We ran HSE06 on HfS2 [P63mc] and found that its theoretical maximum bandgap in the neighbourhood of the Fermi energy is 1.727 eV and its theoretical HOMO-LUMO energy gap ΔE_HL is 1.727 eV. In the lab, HfS2 (P-3m1) shows a band gap of 1.9 eV.